DFT results

Task: estimate the PBEsol on rescaled r2SCAN geometries result for an interstitial sulfur atom in AuAl2 (Fm-3m) (S takes a site of Au and pushes that atom out, under 1 bar each of H2S and H2, if no compound forms) (remark: not checked against measurements; the lowest interstitial has a host atom off its site, which may take a high barrier to reach; in the undisturbed crystal it would dissolve less, bind to vacancies more strongly and perhaps move faster).
Answer: log₁₀ solubility of S (S/host atomic ratio) at 100 °C -26.1, log₁₀ solubility of S (S/host atomic ratio) at 400 °C -15.3 and log₁₀ solubility of S (S/host atomic ratio) at 800 °C -10.1

Task: estimate the r2SCAN on r2SCAN+rVV10 geometries result for the reaction Si-O + HBr → Si-Br + H-O of one molecule with one Si-O bond in amorphous MgSiO3 (at one 1.64 Å bond picked for a low transition state, with the attacked Si bonded to 4 O, and the leaving O to 1 Si and 2 Mg at angles of 116° and 134° to the bond) (remark: barely checked against measurements; a learned potential made the glass; other bonds change too; probably about 0.2 eV too low, to judge by coupled cluster on molecules; the search is unsure in glasses with a metal; the highest of 2 saddles; includes the molecule's move from another atom, where it may react more easily; next to no barrier is left with zero-point energy; a higher saddle may lie on the way).
Answer: transition-state energy above the molecule's lowest state beside the bond 0.04 eV

Task: estimate the ωB97M-V/C-PCM//B3LYP-D4 result for the oxidation of GeH2(SiH3)-SiH3 (cluster representation of SiGe) at its Ge–Si bond by the aqueous H2O2/H3O⁺ system (3 further explicit waters, etchant at 1 mol/L, its parts already together, one-step oxidation) (remark: this method missed its lab check).
Answer: Gibbs free energy of activation from the separated reactants, Ge–O and Si–O forming, Ge–Si and O–O breaking, 2 H transferred, T = 25 °C 138.4 kJ/mol

Task: estimate the RPBE on r2SCAN+rVV10 geometries result for one Pb atom on a free-standing trigonal-prismatic (1H) WS2 monolayer missing two adjacent S atoms from its upper face (remark: the same calculation in r2SCAN+rVV10 missed its lab check).
Answer: E_sheet + E_free atom − E_sheet+atom at the most stable site 2.05 eV, relative energy of the permeation transition state (reference: isolated atom) 4.93 eV, ΔE_min (ref. adatom on pristine sheet) -1.62 eV and transition-state energy for passing through the sheet, relative to an adatom on the pristine sheet 5.37 eV

Q: What does r2SCAN give for the F-43m phase of AlAs with C-for-As substitution at 6.25% of the As positions (doping level 1.4×10²¹ cm⁻³) (periodic array of neutral dopants, at the undoped r2SCAN lattice, no spin-orbit coupling) (remark: not checked against measurements)?
A: The p/N_A is 1.

Q: What does HSE06-D3(BJ) on r2SCAN+rVV10 geometries give for one N atom on free-standing graphene with a divacancy whose 4 rim atoms each carry one H (at the transition state for passing through)?
A: The net magnetic moment is 1 μB.

Q: What does optB88-vdW//rev-vdW-DF2 give for the reaction Ti(C6H6)2(g) + 2 SiHCl3(g) → TiSi(s) + 2 C6H6(g) + SiCl4(g) + 2 HCl(g) (remark: this method missed its lab check, putting depositions too far uphill)?
A: The electronic energy change of the reaction, ΔE is 0.19 eV, the reaction free energy at 200 °C with each gas at 1 bar is -0.97 eV, the reaction free energy at 300 °C with each gas at 1 bar is -1.21 eV and the reaction free energy at 400 °C with each gas at 1 bar is -1.44 eV.

Q: What does LDA give for monoclinic (P21/c) Hf0.5Zr0.5O2 with Pr on 12.5% of the cation sites and compensating vacancies on 3.12% of the O sites (stress-free, one quasi-random Hf14Zr14Pr4O62 cell) (remark: not checked against measurements)?
A: The orientationally averaged ε_∞ is 5.04.

Task: estimate the LDA result for ZrO2 in the polar orthorhombic Pca2_1 structure with Se substituted on 3.12% of the anion sites (stress-free, Zr32O62Se2 cell) (remark: not checked against measurements).
Answer: a lattice parameter 5.253 angstrom, lattice constant b 5.060 angstrom and lattice parameter c 5.049 angstrom

Task: estimate the transition-state theory with Eckart tunneling on PW6B95-D3(BJ)//ωB97X-D3(BJ) result for the gas-phase reaction MoCl2I2 + HI → MoClI3 + HCl (remark: the same calculation in ωB97M-V missed its lab check on rates; part of the path wasn't followed, so the barrier may be higher).
Answer: decadic logarithm of the reaction rate constant in cm³ per molecule per second at 100 °C in the high-pressure limit -19.1, decadic logarithm of the reaction rate constant in cm³ per molecule per second at 200 °C in the high-pressure limit -17.9, decadic logarithm of the reaction rate constant in cm³ per molecule per second at 300 °C in the high-pressure limit -17.1 and decadic logarithm of the reaction rate constant in cm³ per molecule per second at 400 °C in the high-pressure limit -16.5

Q: What does r2SCAN molecular dynamics give for one impact of a neutral 25 eV Ar atom on Si(111), with one H on each top Si atom (incident along the normal, on a line that passes 1.72 Å from H 1.5 Å above the top and 1.72 Å from Si at the top, slab at 0 K, depths below the host's highest atom, negative above it) (remark: one trajectory, not a mean)?
A: The E_k(slab) after 1.2 fs is 0.00 eV, the E_k(slab) after 7.1 fs is 0.00 eV, the E_k(slab) after 13 fs is 0.04 eV, the E_k(slab) after 19 fs is 0.30 eV, the E_k(slab) after 25.1 fs is 0.37 eV and the E_k(slab) after 31.4 fs is 0.64 eV.

Q: What does ωB97M-V//r2SCAN+rVV10 give for HBr on the bare InAs(110) surface (coverage 0.64 per nm², intact) (remark: the same calculation in r2SCAN+rVV10 missed its lab check; at best metastable, as a reacted form is lower in r2SCAN+rVV10)?
A: The binding energy to the surface (negative if bound) is -0.41 eV.

Q: What does HSE06 ΔSCF on r2SCAN+rVV10 geometries give for a C atom (bonded to H and 2 C; one of 4 alike) of intact adsorbed benzotriazole on bare (-111) surface of monoclinic HfO2 (coverage 0.76 per nm²) (remark: not checked against measurements; at best metastable, as a reacted form is lower; less sure, as electrons probably drifted into a level that the hole pulls down)?
A: The core-level C 1s binding-energy shift (relative to C bonded to H and 2 C in gaseous benzotriazole, a mean over 4 such atoms) is 0.31 eV.

Q: What does rev-vdW-DF2 give for MoCp2Cl2 adsorbed on Mo(110) precovered with 6.8 Cl per nm² (1.75 nm² cell) (remark: an adsorbed state may be short-lived)?
A: The shortest Cl–Mo bond length between adsorbate and surface is 2.53 angstrom, the length of the longest Mo-C bond within the adsorbed species is 2.39 angstrom, the longest carbon-carbon bond length in the adsorbate is 1.44 angstrom and the length of the longest Mo-Cl bond within the adsorbed species is 2.64 angstrom.

Task: estimate the optB88-vdW//rev-vdW-DF2 result for Si2Cl6* → SiCl2SiCl3* + Cl* on the Si-terminated CoSi2(111) surface with 3.4 acac/nm² preadsorbed (1.49 nm² cell, acac: acetylacetonate) (remark: the same calculation in rev-vdW-DF2 missed its lab check on clean surfaces' barriers; the layer has a lower arrangement that the search missed; counts from the reactant's rearranged layer; the top may be too high, as its layer is in a higher form than the reactant's; the barrier may be too low, as DFT didn't follow the whole path).
Answer: apparent activation energy relative to the gas-phase reactant -0.11 eV

Q: What does HISS give for an interstitial O atom close to the interface of a-Al2O3 with bixbyite-type In2O3(001) (2.7 Å into the amorphous Al2O3 from interface 2, bonded to 1 Al + 1 In + 1 O at charge +2, bonded to 3 Al at charge -2, Fermi level at the VBM of bixbyite In2O3, against O2 molecules) (remark: one site in one model; the defect moves or rebonds away from this site; its depth differs with its charge; not checked against measurements)?
A: The E^f (q = -1) is 4.20 eV.